Simulation summary

ScPd2In2 (P-3m1) / DFT-PBEsol / bulk resistivity at room temperature: 10 μΩ cm
cubic BaNbO3 / DFT-PBEsol / bulk resistivity at room temperature: 9 μΩ cm